- LaBiO2Se (space group P21/m): r²SCAN ΔHf -2.23 eV/atom
- Fe5Al8 (space group I-43m): r²SCAN ΔHf -0.20 eV/atom
- K4TlInCl6 (space group No. 12): MACE-MPA-0 (machine-learned potential) ΔHf -1.72 eV/atom
- CoIn5 (space group I4/mcm): WC (remark: doubtful: it includes the strain energy of another functional's geometry) ΔHf 0.07 eV/atom
- Ag2CdGeSeTe3 (space group No. 40): LDA (remark: doubtful: it includes the strain energy of another functional's geometry) ΔHf -0.09 eV/atom
- Ba2RaAl3Si3H3 (space group No. 146): PET-MAD-S 1.6 (machine-learned potential) ΔHf -0.49 eV/atom
- InGaSe3 (space group No. 11): LDA (remark: doubtful: it includes the strain energy of another functional's geometry) ΔHf -0.40 eV/atom
- Tl2Cu2GeTe4 (space group No. 42): r²SCAN ΔHf -0.19 eV/atom